DFT results

r2SCAN+rVV10 on rescaled r2SCAN geometries run on tungsten carbide (WC) (P6̄m2, No. 187), one S atom captured by the W monovacancy, S next to 2 C (remark: not checked against measurements) finished: binding energy of interstitial S to the vacancy (positive if they attract, without zero-point energy) = 5.66 eV, binding energy of interstitial S to the vacancy (positive if they attract, with zero-point energy from r2SCAN) = 5.69 eV
r2SCAN+rVV10 on rescaled r2SCAN geometries run on ZrN (Fm-3m), S trapped at a vacancy of N, S next to 6 Zr (remark: not checked against measurements; the lowest interstitial has a host atom off its site, which may take a high barrier to reach; in the undisturbed crystal it would dissolve less, bind to vacancies much more strongly and perhaps move faster; the small cell strains the interstitial, raising its energy) finished: binding energy of interstitial S to the vacancy (positive if they attract, without zero-point energy) = 5.97 eV, binding energy of interstitial S to the vacancy (positive if they attract, with zero-point energy from r2SCAN) = 5.97 eV
r²SCAN run on molybdenum mononitride (MoN) (Pnma, No. 62), one S atom captured by the Mo monovacancy, S next to 5 Mo and 4 N, host N displaced off the lattice sites (remark: not checked against measurements; the small cell strains the interstitial, raising its energy) finished: binding energy of interstitial S to the vacancy (positive if they attract, without zero-point energy) = 1.43 eV, binding energy of interstitial S to the vacancy (positive if they attract, with zero-point energy) = 1.44 eV